When MnCu₂Pt₂ (R3̄m, no. 166) (at the lattice parameters of Pt₂Cu₂Al) is calculated with PET-OMat-S (machine-learned potential), the elastic stiffness coefficient c44 is 63.39 GPa, the Poisson's ratio (Hill) is 0.309, the longitudinal acoustic velocity (polycrystalline average) is 4.269 km s⁻¹, the polycrystalline transverse sound velocity is 2.243 km s⁻¹ and the θD^el is 309.4 K. When Ni₃FeY₄ (I4/mmm, no. 139) is calculated with SevenNet-l3i5 (machine-learned potential), the elastic stiffness coefficient c44 is 9.01 GPa, the Poisson's ratio (Hill) is 0.404, the longitudinal acoustic velocity (polycrystalline average) is 3.967 km s⁻¹, the polycrystalline transverse sound velocity is 1.594 km s⁻¹ and the θD^el is 199.9 K.